Q: What does r2SCAN+rVV10 give for monoclinic Ho<sub>2</sub>(SO<sub>4</sub>)<sub>3</sub> in C2 (remark: 4f moments left out)?
A: The total magnetic moment per atom is 0.00 μB/atom.